Calculated properties

compound & space group & system & method & remark & result \\
\hline
OH-terminated a-Ta$_2$O$_5$ (4.7 groups/nm²) following O–H* + Ru(tmm)(CO)$_3$(g) → O–Ru(CO)$_3$(tmm·H)* & - & reaction Ru(CO)3(tmm·H)* + H2 → Ru(CO)2(tmm·H)(H2)* + CO, supercell area 1.27 nm², p$_{gas}$ = 10 Pa & transition-state theory on rev-vdW-DF2//r2SCAN+rVV10 & not checked against measurements; a lower path may exist; one patch of a glass that a learned potential made; the slab has a lower form; with estimated vibrations & common logarithm of the forward reaction rate coefficient (per second, from the adsorbed state) at 250 °C -1.7 \\
1,2,4-triazole adsorbed on α-cristobalite SiO2(101) with 4.9 single silanols per nm² & - & coverage 0.61 per nm², intact & r2SCAN+rVV10 & - & slab deformation energy 0.28 eV; deformation energy of the adsorbate 0.03 eV; adsorbate-surface interaction energy E$_{int}$ at the adsorbed geometry -1.47 eV; adsorption energy contribution from nonlocal vdW correlation -0.23 eV \\
single Pd adatom on clean Si(100)-p(2×2) with buckled dimers & - & - & r2SCAN+rVV10 & - & adatom–Si bond length (shortest) at the lowest-barrier diffusion transition state 2.36 Å; Δz from the clean surface's topmost atom, at the saddle point of the hop with the lowest activation energy -0.41 Å; atoms-in-molecules (AIM) charge at the saddle point of the minimum-barrier hop -0.40 e; Hirshfeld spin moment (absolute value) of the diffusing adatom at the top of the lowest hopping barrier 0.00 μ_B \\
InCl$_3$ on clean anatase TiO$_2$(101) & - & intact molecule, surface coverage 0.86 nm^-2 & RPBE-D3//r2SCAN+rVV10 & not checked against measurements; counts from the monomer, though the vapour can be largely dimers & adsorption energy E$_{ads}$ (negative = exothermic) -1.75 eV \\
SiCl$_2$I_ads → SiClI_ads + Cl_ads step on the Ru/Si-terminated surface of CsCl-type RuSi(110) & - & - & r2SCAN+rVV10//rev-vdW-DF2 & not checked against measurements & reaction energy at infinite separation of the adsorbed species 0.72 eV \\
surface reaction CH$_3$CH(CH$_3$)NCCHN_ads → CH$_3$C(CH$_3$)NCCHN_ads + H_ads on CoAl(110), Al/Co termination & - & - & rev-vdW-DF2 & - & transition-state C–H bond length for the bond being broken 1.45 Å; magnitude of the TS imaginary frequency with the slab atoms held fixed 631 cm^-1; Q$_{ads}$^TS (Bader, net) -2.17 e; zero-point energy correction to the forward activation energy -0.20 eV \\
Ti$_5$Al$_2$C$_3$ MAX phase & - & r2SCAN-relaxed structure & LAK + Boltzmann transport with a constant relaxation time & the same calculation in r2SCAN missed its lab check on Hall coefficients for a constant mean free path; so anisotropic that a polycrystal's value can lie far from the mean & weak-field ordinary Hall coefficient at 295 K with the magnetic field along the a axis -5.88 ×10⁻¹⁰ m³/C; initial slope dρ_H/dB of the ordinary Hall resistivity at 295 K for B ∥ c (negative if electron-like) 1.64 ×10⁻¹⁰ m³/C; 295 K ordinary Hall coeff. (low field, avg. over directions, − for electrons, + for holes) -3.38 ×10⁻¹⁰ m³/C \\
amorphous indium zinc oxide with an atomic In:Zn ratio of 1:5 & - & In atom (neighbours O at 2.04, 2.10, 2.17 and 2.33 Å; H at 1.80 and 2.35 Å; nearest metal Zn at 2.98 Å; 1.8 Å from the defect) at an O vacancy holding two H (charge 0; as two H on metals; the missing O was bonded to 3 In; nearest metals In at 2.0 Å, In at 2.3 Å, In at 2.8 Å, Zn at 3.5 Å and Zn at 3.6 Å) & r2SCAN ΔSCF & not checked against measurements; a learned potential made the glass & In 3d XPS binding energy shift vs. the mean over In atoms in the defect-free film -0.01 eV \\
hydrogenated amorphous silicon carbon nitride (SiCN:H) with 39 at.% H (model composition Si$_{36}$N$_{22}$C$_{28}$H$_{54}$) & - & reaction Si-H + CH3OH → Si-OCH3 + H2 of one molecule with one Si-H bond, attack at Si bearing 2 H and 2 C, leaving H attached to 1 Si, one 1.49 Å bond chosen as representative & PBE0-D3(BJ) on r2SCAN+rVV10 geometries & not checked against measurements; the glass is a bond-switching model & insertion energy of the intact molecule from the gas phase to a site beside the bond in the empty glass -0.52 eV \\
reaction ZrCl$_2$Br(g) → ZrCl$_2$(g) + Br(g) & - & - & ωB97M-V//ωB97X-D3(BJ) & not checked against measurements & bond dissociation energy at 0 K 4.52 eV \\
bare Cu(111) & - & reaction HfCp2Cl2 → Hf(C5H5)2Cl* + Cl* (HfCp2Cl2 = dichlorobis(cyclopentadienyl)hafnium) at a full inhibitor layer of acetic acid (bound by AcOH → C2H3O2* + ½ H2; 6.7 per nm²), less one molecule per cell,, 1.48 nm² cell & rev-vdW-DF2//r2SCAN+rVV10 & not checked against measurements; a product has no bond to the surface, and might desorb; the inhibitors move aside, over an unknown barrier & ΔE$_{rxn}$ (separated reactants → adsorbed products) 0.92 eV \\
SiMeCl3 adsorbed on bare NiAl(110) & - & coverage 1.08 per nm², reacted: split into SiCH3Cl2 (on Ni) and Cl (on Al and Ni), 1 Si-Cl bond opened & vdW-DF2 & the same calculation in r2SCAN+rVV10 missed its lab check; other products may be lower & E$_{ads}$ for reactive adsorption from the gas phase (negative if exothermic) -0.66 eV \\
fully strained (unrelaxed in-plane) epitaxial W layer on Pt(111) & - & - & RPBE & the same calculation in r2SCAN+rVV10 missed its lab check on wetting & wetting energy per atom for monolayer 1 (relative to unstrained bulk metal, negative if wetting is favorable) 0.49 eV; energy per atom to add ML 2, referenced to strain-free bulk metal 0.28 eV; energy per atom to add ML 3, referenced to strain-free bulk metal 0.35 eV; change in surface energy on adding the first monolayer, relative to the bulk metal 1.13 J m-2; monolayer binding energy per adatom, relative to atoms in vacuum, for the first ML (> 0 if bound) 7.17 eV; overlayer-to-subsurface energy difference per atom, E$_{sub}$ − E$_{surf}$, for the first ML capped by one substrate layer -1.15 eV \\
monoclinic HfO2(010) between Pt(111) electrodes & - & Hf atom (bonded to 7 O at 2.06 to 2.29 Å; 5.1 Å into the monoclinic HfO2(010) from the electrode's outer plane) in a stack & DFT-r2SCAN & one small model of the interface & q$_{Bader}$(Hf) in the ground state 2.73 e; electron gain Δn at the core-hole site (bands within ~1 eV of E$_F$) 0.17 \\
amorphous In-Ga-Zn oxide (In:Ga:Zn = 1:3:6) & - & O atom (bonded to 1 In, 1 Ga and 2 Zn; 3.90 Å from the defect) at an O vacancy (charge 0; the missing O was bonded to 1 In, 2 Ga and 1 Zn; nearest metals Ga at 1.6 Å, Ga at 1.7 Å, Zn at 1.8 Å, In at 2.8 Å and Ga at 3.2 Å) & LAK on r2SCAN geometries & such values missed their lab check; a learned potential made the glass & oxygen-17 quadrupolar coupling C_Q 3.42 MHz \\
gaseous ScMe3 & - & name: trimethylscandium & ωB97M-V//ωB97X-D3(BJ) & - & energy change on structural relaxation of the cation after vertical ionization -0.76 eV; anion relaxation energy (E$_{relaxed}$ − E$_{neutral}$ geometry) -0.15 eV \\
Si(SiCl$_3$)⁻ + Cl dissociation channel of electron attachment to an isolated Si(SiCl$_3$)Cl molecule & - & - & PBE0-D3(BJ)//ωB97X-D3(BJ) & not checked against measurements & 0 K thermochemical threshold energy 1.64 eV \\
TiN & Fm-3m, No. 225 & vacancy-assisted sodium migration, on the Ti sublattice, in a pair with one Ti vacancy & optB86b-vdW on r2SCAN geometries & not checked against measurements; activation energies built on it missed their lab check & migration barrier in all three dimensions 3.80 eV; highest transition-state energy among the impurity hops, referenced to the ground-state impurity–vacancy complex 2.54 eV \\
oxygen vacancy near the a-Al$_2$O$_3$/a-InGa$_3$Zn$_2$O$_8$ interface & - & within a-Al$_2$O$_3$, 3.0 Å beyond interface 1, first shell of 3 Al & TASK & one site in one model; shallow levels aren't counted; a nearby site is lower; a lower state of another sort isn't counted; a lower structure may be missing & equilibrium trap charge state with E$_F$ at E$_v$ of a-InGa$_3$Zn$_2$O$_8$ 2 e; thermodynamically stable charge state for E$_F$ at the a-InGa$_3$Zn$_2$O$_8$ CBM 0.00 e \\
gas-phase reaction [LiH]2 → 2 LiH & - & - & CCSD(T)//PBE0-D3(BJ) & not checked against measurements & dissociation enthalpy at 298 K 198.8 kJ/mol \\
GaSb & F-43m, No. 216 & Sn on Sb's site at the coherent twin boundary on (111), rotation-type twin, total supercell charge -1 & DFT-r2SCAN & not checked against measurements & dopant segregation energy at the site closest to the fault plane, taken from the side of the polar fault with the lower dopant energy, negative values meaning segregation is favored 0.013 eV; minimum segregation energy over sites near the planar fault, for the side of the polar fault on which the defect has the lower energy, negative if bound to the fault 0.000 eV \\
pristine Ir(111) & - & C atom (bonded to H and 2 C, and to Ir of the surface; one of 4 alike) of intact adsorbed benzotriazole, surface concentration Γ = 0.98 nm⁻² & r2SCAN on r2SCAN+rVV10 geometries & - & ground-state q$_{Bader}$(C) -0.13 e; QTAIM charge of C in the presence of the core hole, including the hole's charge -1.14 e; Bader electrons gained by the adsorbate upon core-hole creation (overestimates the charge transfer) 0.89; initial-state ΔBE(C 1s) range across like atoms (max − min) 0.29 eV \\
single W adatom on the Ru_0.75Ni_0.25 top layer of Ru(0001) & - & - & r2SCAN+rVV10 & the added element's arrangement is assumed & adatom–Ru bond length (shortest) at the lowest-barrier diffusion transition state 2.22 Å; Δz from the clean surface's topmost atom, at the saddle point of the hop with the lowest activation energy 1.54 Å; atoms-in-molecules (AIM) charge at the saddle point of the minimum-barrier hop 0.51 e; Hirshfeld spin moment (absolute value) of the diffusing adatom at the top of the lowest hopping barrier 0.00 μ_B \\
amorphous Si3N4 with 4.3 NH2 and 4.3 NH per nm² & - & reaction N-H* + CoCp2 → N-Co(C5H5)* + CpH (CoCp2 = bis(cyclopentadienyl)cobalt), 1.16 nm² cell & r2SCAN+rVV10 & its edge-sharing tetrahedra may be unusually reactive; its electronic state is in doubt; one patch of a glass that a learned potential made; the slab has a lower form & d(Co–N) of the new bond in the product 1.83 Å \\
Σ3 [1-10] asymmetric tilt grain boundary joining the (11-1) and (-1-15) planes in rocksalt MgO & - & - & DFT-PBEsol & not checked against measurements & grain boundary energy 2.424 J m-2 \\
V$_2$N & P-31m, No. 162 & H$_{i}$ migration, highest saddle point along the three-dimensional migration path, H adjacent to 4 V and 3 N & DFT-r2SCAN & - & QTAIM atomic charge q(H) -0.51 e; QTAIM atomic basin volume of H 3.6 Å3 \\
diamond-cubic Ge & Fd-3m, No. 227 & phosphorus-vacancy complex, -1 charge state, lattice parameters fixed at experimental values & DFT-r2SCAN & such values missed their lab check; the ground state's spin is unsure; one k-point can split like atoms by about 0.3 eV & initial-state Ge 2p core-level binding energy shift relative to the pristine crystal for an atom 2.6 Å from the defect center -0.80 eV; mean initial-state Ge 2p binding energy shift of 2 atoms at 2.7 Å from the defect centre, relative to the pristine crystal 0.01 eV; mean initial-state Ge 2p binding energy shift of 3 atoms at 3.0 Å from the defect centre, relative to the pristine crystal 0.01 eV; mean initial-state Ge 2p binding energy shift of 2 atoms at 3.9 Å from the defect centre, relative to the pristine crystal -0.01 eV; Ge 2p binding-energy shift from the defect-free crystal in the initial-state approximation (average of 2 atoms 4.1 Å from the defect center, 3rd highest shift of 3 distinct groups at that distance) -0.40 eV; initial-state Ge 2p BE shift vs. pristine bulk (2-atom average, 4.1 Å from defect center, 2nd highest value of 3 site types there) -0.30 eV \\
hexagonal Laves phase CaMg$_2$ & - & r2SCAN-relaxed structure & DFT-HSE06 & - & (ρ₀λ)_a, constant mean free path 17.4 ×10⁻¹⁶ Ω m²; ρ₀λ product along c (constant mean free path approximation) 15.7 ×10⁻¹⁶ Ω m²; ρ$_{0λ}$ from the directionally averaged conductivity in the constant-mean-free-path approximation 16.8 ×10⁻¹⁶ Ω m² \\
rutile TiO2 with 4 Ta for Ti and 1 Ti vacancy in 16 formula units & - & lowest arrangement found, stress-free, space group F222, the ideal rutile cell's axes a ≤ b, single domain at 0 K and fixed strain & r2SCAN+rVV10 with PBEsol's Born charges and ε∞ & this method missed its lab check; the rutile cell can't hold a distortion that may lower it; functionals disagree on whether it's polar; undoped rutile TiO2 comes out much too soft & isotropic average of the static dielectric tensor 530; static dielectric constant along a 710; static permittivity in the b direction 710; ε$_c$(0) 171 \\
dechlorination step TiCpCl3* + Al(CH$_3$)$_2$Cl* → TiCpCl2* + Al(CH$_3$)$_2$Cl$_2$* on the Al termination of Al$_3$Ti(110) & - & - & optB88-vdW//rev-vdW-DF2 & this method puts whole depositions too far uphill; an adsorbate has partly split & reaction energy at infinite separation of the adsorbed species -1.01 eV \\
bare Mo(110) & - & C atom (in C5O5W; bonded to O and W; one of 2 alike) of the adsorbed product of the step W(CO)6 → W(CO)5* + CO*, coverage 0.89 per nm² & r2SCAN on r2SCAN+rVV10 geometries & the product may have lower forms & ground-state q$_{Bader}$(C) 0.88 e; QTAIM charge of C in the presence of the core hole, including the hole's charge 0.22 e; Bader electrons gained by the adsorbate upon core-hole creation (overestimates the charge transfer) 0.96 \\
a-In–Ga–Zn–O with cation ratio In:Ga:Zn = 4:2:3 & - & In atom (bonded to 6 O; to 5 O without the defect; 3.93 Å from the defect) at an O vacancy holding one H (charge -1; as H on metal; the missing O was bonded to 1 In, 1 Ga and 1 Zn; nearest metals Zn at 1.8 Å, In at 1.8 Å, In at 2.8 Å, In at 2.9 Å and Ga at 3.1 Å) & LAK on r2SCAN geometries & such values missed their lab check, which had only other elements; a learned potential made the glass; metals trap two of the electrons, and in HSE06 such forms are almost never as stable as charge +1 & quadrupole coupling constant C_Q of ¹¹⁵In -131 MHz \\